BaSnZr2O6 (Pmm2); DFT (PBEsol); lattice parameter along the a axis 4.158 Å; b 8.320 Å; length of lattice vector c 4.212 Å; D_calc 6.090 g/cc; avg. NN distance r_NN 2.156 Å; average distance d_avg from Zr to the 6 nearest atoms 2.104 Å
cobalt(II) oxide (CoO), thin (001)-oriented layer, slab thickness of about 12 Å; rVV10+U (remark: not the ground state); magnetization M 1.50 Bohr magnetons per atom